Task: estimate the DFT (PBEsol) result for Cs2 I4 In1 Rb1 (P2/m, no. 10).
Answer: isotropic shear modulus μ (Hill approximation) 5.07 GPa, Young's modulus (Voigt–Reuss–Hill average) 13.36 GPa, Poisson's ratio (Hill) 0.317, speed of sound (longitudinal, polycrystalline) 2.151 km/s and transverse sound velocity vt of the polycrystalline aggregate 1.114 km/s